DFT results

When a surface W atom (bonded to H and 10 W; level with the adsorbate-free surface's top heavy atom; one of 2 alike) beside reacted Mo(NMe2)4 (split into C8H22MoN4 (on W) and 2 × H (on W)) on bare (110)-oriented tungsten surface (adsorbed at a surface density of 0.88 × 10¹⁴ per cm²) is calculated with r2SCAN+rVV10 (remark: other products may be lower), the bond length W-H is 1.87 Å, the shortest bond length W-W is 2.65 Å and the longest bond length W-W is 3.16 Å.